First-principles data

We ran ωB97M-V/SMD//B3LYP-D4 on the intermediate in the aqueous cleavage of the Si-Cl bond of Si(SiH3)3-Cl (a cluster model of silicon after a halogen's etch) by HF2⁻ (no further explicit waters, etchant at 1 mol/L, associative path; at this point: adduct) and found that its Si–Cl(leaving group) Wiberg bond index is 0.30, its q_IAO(central Si) is 0.44 e, its IAO charge on the leaving Cl is -0.68 e and its Wiberg bond order of the new Si–F bond is 0.42.